{"compound": "NaFe₂Sb₂", "space_group": "I4/mmm, tetragonal", "system": "uniaxial strain ε = +1.6% along [100]", "method": "PET-OMat-S (machine-learned potential)", "volume per atom [Å³ per atom]": 21.2}